Simulation summary

| formula | space group | system | experiment | method | remark | result |
|---|---|---|---|---|---|---|
| Pt$_2$B | - | (010) film, about 8 Å thick, with Ni for the outermost Pt | - | DFT-r2SCAN | - | vacuum work function 4.7 eV |
| AlCuY | P$\bar{6}$2m | neutral missing Cu atom (next to 6 Al and 3 Y), 27-atom cell | - | r2SCAN+rVV10 | - | average DOS within approximately ±0.4 eV of the Fermi level 0.522 states/eV per atom |
| indium monotelluride | R$\bar{3}$m | sheet, 1 layer | - | r2SCAN+D4+SOC | doubtful | electron band mass 0.15 m₀ |
| GaAg$_2$SrSi | I4mm | (100)-oriented surface, 4.4 Å film | - | DFT-PBEsol | - | E$_{surf}$ 1.0 J/m2 |
| Al$_8$Ru | I4/mmm | (101)-oriented surface, 14.2 Å film | - | DFT-PBEsol | - | average DOS within approximately ±0.2 eV of the Fermi level 0.443 states/eV per atom |
| WCuBa$_2$O$_6$ | I4/mmm | neutral missing O atom (5-fold site), 30-atom cell | - | DFT-r2SCAN | - | maximum host-atom displacement Δr$_{max}$ 0.292 Å |
| BaSrCuGe | - | (11-20) film, about 9 Å thick (on the ordered crystal's own axes), with La for the outermost Ba | - | DFT-HSE06 | - | computed band gap E$_g$ 0.0 eV |
| Bi2Ti2O7 | C2/m | - | - | DFT (LDA) | - | electron band mass 0.79 m₀ |
| L10 PtV | - | (101)-oriented surface, 11.0 Å film | - | r2SCAN+D3(BJ)-ATM | - | vacuum work function 5.1 eV |
| VMoC$_2$ | - | (10-10) film, about 10 Å thick | - | DFT-r2SCAN | - | computed band gap E$_g$ 0.0 eV |
| GaZn$_2$La$_3$ | Cmmm | (100)-oriented surface, 5.2 Å film | - | r2SCAN+D3(BJ) | - | average DOS within approximately ±0.2 eV of the Fermi level 0.923 states/eV per atom |
| AlGaNAs | Cm | neutral Al on the Ga site (next to 3 N), 36-atom cell | - | DFT-PBEsol | - | average DOS within approximately ±0.4 eV of the Fermi level 0.073 states/eV per atom |
| Ga$_8$InAg$_6$ | R$\bar{3}$ | neutral Ag on the Ga site (9-fold site), 30-atom cell | - | DFT-r2SCAN | doubtful | average DOS within approximately ±0.4 eV of the Fermi level 0.274 states/eV per atom |
| CdZnPd$_2$Ni$_2$Sc$_2$ | P$\bar{4}$m2 | - | - | SG4 | - | average DOS within approximately ±0.4 eV of the Fermi level 0.626 states/eV per atom |
| MgScNi | P4/mmm | (110) surface, 4.5 Å film | - | DFT (LDA) | - | vacuum work function 3.6 eV |
| Mo$_3$WSe$_6$Te$_2$ | Imm2 | - | - | r2SCAN+rVV10 | - | lattice parameter along the a axis 3.361 Å; lattice constant b 26.93 Å; unit cell dimension c 5.820 Å |
| barium bismuthate | R3 | substitutional Se on the Bi site (site 2 of 2), 1 in 8 | - | DFT-r2SCAN | - | max. atomic spin moment m$_s$ 0.134 μ_B |
| Al$_2$Co | P4/mmm | neutral N interstitial, 24-atom cell, Al-rich | - | DFT-PBEsol | - | defect formation energy -0.3 eV |
| AgY$_4$ | I4/mmm | - | - | SevenNet-l3i5 (machine-learned potential) | - | bulk modulus K 47 GPa |
| Ga$_4$CoCa | P2$_1$/m | - | - | DFT-r2SCAN | - | lattice parameter along the a axis 4.056 Å; lattice constant b 6.512 Å; unit cell dimension c 8.032 Å |
| NiIr$_9$Fe$_2$ | P4/mmm | - | - | mBEEF | - | average DOS within approximately ±0.4 eV of the Fermi level 1.103 states/eV per atom |
| Co$_2$BaGe$_2$ | I4/mmm | (100)-oriented surface, 9.9 Å film | - | DFT-r2SCAN | doubtful: it includes the strain energy of another functional's geometry | E$_{surf}$ 1.4 J/m2 |
| RbKBrI | P4/mmm | S substituting for I, 1 in 8 | - | DFT-HSE06 | - | computed widest gap in the density of states around E$_F$ 2.766 eV; computed energy gap between occupied and unoccupied states 1.998 eV; total magnetic moment per cell 1 μ_B; max. atomic spin moment m$_s$ 0.813 μ_B |
| scandium(III) selenide | P2$_1$/m | - | Sc2Se3 (Fddd): band gap = 2.13 eV | MGGAC | - | computed band gap E$_g$ 1.7 eV |